Calculated properties

## Hf2Zr2RuRh3 (space group No. 1)
AM05 results
remark: doubtful: it includes the strain energy of another functional's geometry
ΔE relative to the Amm2 ordered structure (40% unlike pairs): 27.44 meV atom⁻¹